| Crystal | Symmetry | Case | Theory | Remark | Result |
|---|---|---|---|---|---|
| Chevrel-phase BaMo6S8 | - | - | AM05 | - | D(E) averaged from about 0.4 eV below to about 0.4 eV above EF 0.493 states/eV per atom |
| trigonal Se2TaTe2W | No. 156 | neutral interstitial Ta, 24 atoms/cell | revPBE | doubtful: the cells may differ in a second way, such as a distortion that only some of them made, so their differences needn't come from the stated change | D(E) averaged from about 0.4 eV below to about 0.4 eV above EF 0.445 states/eV per atom |
| monoclinic As4Mo3Nb | No. 6 | ε_biaxial = -1%, strain plane (001) in the ordered-cell basis | GGA-PBE | - | D(E) averaged from about 0.4 eV below to about 0.4 eV above EF 0.571 states/eV per atom |
| monoclinic CGe2Si3 | No. 8 | B on the C site (site 2 of 2), dopant: B, 8.33% | GFN1-xTB (tight binding) | - | D(E) averaged from about 0.4 eV below to about 0.4 eV above EF 0.118 states/eV per atom |
| Ga6N5As | P3m1 | - | GGA-PBEsol | - | D(E) averaged from about 0.4 eV below to about 0.4 eV above EF 0.113 states/eV per atom |
| orthorhombic Co4GeSi | No. 26 | - | revPBE | - | D(E) averaged from about 0.4 eV below to about 0.4 eV above EF 0.963 states/eV per atom; spin polarisation near the Fermi level -11.12 %; largest on-site spin moment 0.551 μ_B |
| trigonal GePdTi | No. 157 | - | r²SCAN | - | D(E) averaged from about 0.4 eV below to about 0.4 eV above EF 0.572 states/eV per atom |
| TaVNb2S8 | - | sheet | GGA-PBE | - | D(E) averaged from about 0.4 eV below to about 0.4 eV above EF 0.503 states/eV per atom; spin polarisation near the Fermi level 23.72 %; largest on-site spin moment 1.287 μ_B; mixing energy relative to isostructural TaNbS4 and VNbS4 sheets -5.512 meV/atom |
| cubic AlSc2Zn | No. 225 | neutral vacancy on the Zn sublattice, 32 atoms/cell | AM05 | - | D(E) averaged from about 0.4 eV below to about 0.4 eV above EF 0.691 states/eV per atom |
| orthorhombic Al6NbW | No. 65 | neutral vacancy on the Al sublattice (site 3 of 3), 32 atoms/cell | LDA | - | D(E) averaged from about 0.4 eV below to about 0.4 eV above EF 0.177 states/eV per atom |
| FeCr2S4 | I41/amd | Ti substituting for Cr, 1 in 8 | LDA | - | D(E) averaged from about 0.4 eV below to about 0.4 eV above EF 0.659 states/eV per atom; spin polarisation near the Fermi level 60.66 %; net magnetic moment of the simulation cell (spin only) 5.861 μ_B; largest on-site spin moment 2.751 μ_B |
| TiHfCN | P4mm | Zr substituting for Hf (next to 4 C and 2 N), 12.5% Zr | r²SCAN | - | D(E) averaged from about 0.4 eV below to about 0.4 eV above EF 0.245 states/eV per atom |